formula & symmetry & method & remark & excess enthalpy over a mechanical mixture of Imm2 Al$_{2}$Te$_{3}$ and Imm2 Ga$_{2}$Te$_{3}$ [meV per atom] \\
\hline
AlGaTe$_{3}$ & Cc, #9 & DFT-HSE06 & doubtful: it includes the strain energy of another functional's geometry & 0.433 \\